DFT results

## clean W(110), reaction HfCl4 → HfCl3* + Cl* at a full inhibitor layer of 2,2,6,6-tetramethyl-3,5-heptanedione (enol) (bound by Hthd → C11H19O2* + ½ H2; 1.3 per nm²), 1.48 nm² cell
r²SCAN+rVV10 results
reacting Hf-Cl distance at the transition state: 3.31 Å
reacting Cl-W distance at the transition state: 2.50 Å

## clean Cu(111), reaction HfCl4 → HfCl3* + Cl* at a full inhibitor layer of hexafluoroacetylacetone (enol) (bound by Hhfac → C5HO2F6* + ½ H2; 2.7 per nm²), 1.48 nm² cell
r²SCAN+rVV10 results
remark: the inhibitors move aside, over an unknown barrier
reacting Hf-Cl distance at the transition state: 3.01 Å
reacting Cl-Cu distance at the transition state: 2.37 Å

## bare C54-TiSi2(001), reaction HfCl4 → HfCl3* + Cl* at a full inhibitor layer of acetylacetone (enol) (bound by Hacac → C5H7O2* + H*; 2.6 per nm²), 1.57 nm² cell
r²SCAN+rVV10 results
remark: an unconfirmed saddle; other bonds change too; the inhibitors move aside, over an unknown barrier; the slab has a lower form
reacting Hf-Cl distance at the transition state: 2.67 Å
reacting Hf-Ti distance at the transition state: 3.30 Å
reacting Cl-Ti distance at the transition state: 2.62 Å

## clean Ru(0001), reaction HfCpCl3 → Hf(C5H5)Cl2* + Cl* (HfCpCl3 = trichloro(cyclopentadienyl)hafnium) at a full inhibitor layer of bis(dimethylamino)dimethylsilane (bound by SiMe2(NMe2)2 → SiC6H17N2* + ½ H2; 1.9 per nm²), less one molecule per cell,, 1.57 nm² cell
r²SCAN+rVV10 results
reacting Hf-Cl distance at the transition state: 2.90 Å
reacting Hf-Ru distance at the transition state: 2.95 Å
reacting Cl-Ru distance at the transition state: 2.41 Å